compound	space group	system	method	remark	result	measured
SrMg2CrN4	Pmn21	-	HSE	-	unit cell dimension a 7.202 Å; length of lattice vector b 5.596 Å; unit cell dimension c 5.377 Å; ρ_calc 3.743 g/cm³; average nearest-neighbor distance ⟨d_NN⟩ 1.902 Å; shortest nearest-neighbor distance 1.704 Å	-
L10 CoPt	P4/mmm	Li on the Pt site, site fraction 1/16	r²SCAN	-	unit cell dimension a 2.677 Å; unit cell dimension c 3.720 Å; average distance from the dopant site to its 12 nearest neighbors 2.643 Å; ΔV/V (per-atom volumes) -0.149 %	-
HfTi2MoN4	P-3m1	-	r²SCAN	-	unit cell dimension a 2.979 Å; unit cell dimension c 10.84 Å; ρ_calc 8.495 g/cm³; average nearest-neighbor distance ⟨d_NN⟩ 2.165 Å; shortest nearest-neighbor distance 2.132 Å	-
MgAg2GeSe4	I-4	Na on the Ag site (site 2 of 2), site fraction 1/8	r²SCAN	-	unit cell dimension a 6.106 Å; unit cell dimension c 11.20 Å; average distance from the dopant site to its 4 nearest neighbors 2.798 Å; ΔV/V (per-atom volumes) 0.981 %	-
Ca2ScPt7P3	I-4m2	-	r²SCAN	-	unit cell dimension a 4.040 Å; unit cell dimension c 27.15 Å	-
In5AlAs6	P31m	-	HSE	-	unit cell dimension a 7.374 Å; unit cell dimension c 6.991 Å; ρ_calc 5.300 g/cm³; average nearest-neighbor distance ⟨d_NN⟩ 2.565 Å; shortest nearest-neighbor distance 2.475 Å	-
BaGeP2	I-42d	-	r²SCAN	-	unit cell dimension a 7.211 Å; unit cell dimension c 7.981 Å; ρ_calc 4.352 g/cm³; average nearest-neighbor distance ⟨d_NN⟩ 2.563 Å; avg. distance from P to its 2 NNs 2.337 Å	-
PbHfO3	R3m	-	r²SCAN	-	unit cell dimension a 5.855 Å; unit cell dimension c 7.273 Å	-
Al6P5Sb	P3m1	Zn on the Al site (site 5 of 6), with 5.56% zinc	r²SCAN	-	unit cell dimension a 3.924 Å; unit cell dimension c 19.55 Å; average distance from the dopant site to its 4 nearest neighbors 2.391 Å; ΔV/V (per-atom volumes) -0.457 %	-
V11W2	R-3m	-	r²SCAN	-	unit cell dimension a 4.882 Å; unit cell dimension c 26.14 Å	-
BaPd2P4	I4/mmm	S on the P site, site fraction 1/16	r²SCAN	-	unit cell dimension a 6.837 Å; unit cell dimension c 6.016 Å; average distance from the dopant site to its 4 nearest neighbors 2.438 Å; ΔV/V (per-atom volumes) 0.660 %	-
CsFeF4	P4/nmm	-	r²SCAN	not the ground state	unit cell dimension a 7.808 Å; unit cell dimension c 6.489 Å	a = 7.794, c = 6.553 Å (β, tetragonal, 298 K, X-ray diffraction)